Calculated properties

C2MgN2Se2 (space group P21/c), at 1.5 GPa / rVV10 (remark: doubtful) / CBM effective mass 1.49 m_e
ordered Ga0.125Al0.875P0.25As0.75 (space group Pm, No. 6), -2% (100) biaxial strain / DFT-r2SCAN / CBM effective mass 0.33 m_e
Sr2MgS3 (space group P-3m1) / WC / CBM effective mass 0.43 m_e
Cl2FSn (space group I4/mmm, No. 139), under 4 GPa / DFT-HSE06 / CBM effective mass 0.27 m_e
HgIInTe (space group P3m1, No. 156) / HSE06+D3 / CBM effective mass 0.15 m_e
LiAuBr2 (lithium gold bromide) (space group R-3m, No. 166) / rVV10 / CBM effective mass 0.41 m_e
CdIn2SiO6 (space group R3), R3 order with 62% unlike pairs / DFT-r2SCAN / CBM effective mass 0.23 m_e
Cu3ScAl2Se6 (copper scandium aluminum selenide) (space group C2, No. 5) / DFT (LDA) / CBM effective mass 0.58 m_e